DFT results

triclinic Be₂Ge₂PBi₂As (space group P1)
functional: LDA
remark: doubtful: it includes the strain energy of another functional's geometry
enthalpy of mixing ΔH_mix from the C2 end members Be₂Ge₂PAs₃ and Be₂Ge₂PBi₃: 7.738 meV/atom

monoclinic Be₂Ge₂PBiAs₂ (space group C2)
functional: LDA
remark: doubtful: it includes the strain energy of another functional's geometry
enthalpy of mixing ΔH_mix from the C2 end members Be₂Ge₂PAs₃ and Be₂Ge₂PBi₃: 17.66 meV/atom